Simulation summary

We ran SCAN on TiNb3Al12 (space group Im-3m) (remark: doubtful: it includes the strain energy of another functional's geometry) and found that its enthalpy of mixing ΔH_mix from the Pm-3m end members TiAl3 and NbAl3 is -0.846 meV/atom.
We ran N12-SX on TiNbAl6 (space group P4/mmm, no. 123) (remark: doubtful: it includes the strain energy of another functional's geometry) and found that its enthalpy of mixing ΔH_mix from the Pm-3m end members TiAl3 and NbAl3 is 1.813 meV/atom.